A15 Cr3Si, germanium substituting for silicon (GeSi), sublattice concentration 1/8 | GGA-PBEsol | density of states N(E) averaged over approximately EF ± 0.4 eV 0.683 states/eV per atom
orthorhombic TiTaAl6 (space group Cmmm, No. 65) | r²SCAN | density of states N(E) averaged over approximately EF ± 0.4 eV 0.291 states/eV per atom
rhombohedral CdMnSSe (space group R3m, No. 160) | GGA-PBE (remark: not the ground state; doubtful) | density of states N(E) averaged over approximately EF ± 0.2 eV 0.118 states/eV per atom | spin polarization near the Fermi level 55.89 %
bronze-phase TiO2(100) surface, 11.7 Å thick film | GGA-PBEsol | ionization energy 7.54 eV; vs experiment: TiO2 (anatase, I41/amd): ionisation energy 7.3 eV (valence band maximum relative to vacuum)
SnSi2Ge3 (space group Imm2), (010) surface, 18.2 Å film, hydrogen-capped | GGA-PBEsol | nucleus-to-nucleus film thickness excluding hydrogen atoms 16.34 angstrom | shortest distance between non-H atoms 2.383 angstrom
cubic BN(110) surface, 7.7 Å thick film | PBE0@PBE | ionization energy 7.89 eV
trigonal AuGaTe2(11-20) surface (space group P3m1, No. 156), 6.6 Å thick film | LDA | EA 4.94 eV
tetragonal Li2ClBr (space group P4/mmm, No. 123) | GGA-PBE | volume 19.0 Å3/atom